Simulation summary

crystal  symmetry  system  method  work function φ [eV]
Mn3Fe3Ni4  #123  (110) surface plane, thickness t = 5.2 Å  HSE06  4.17